Simulation summary

Q: What does RPBE give for gamma′-TiCo3 (compare: mixture)?
A: The Eg (RPBE) is 0.00 eV.

Q: What does RPBE give for cubic Zr3V3C (space group Fd-3m) (compare: mixture)?
A: The Eg (RPBE) is 0.00 eV.

Task: estimate the RPBE result for Hf4TaN4 (space group I4/m) (compare: mixture).
Answer: Eg (RPBE) 0.00 eV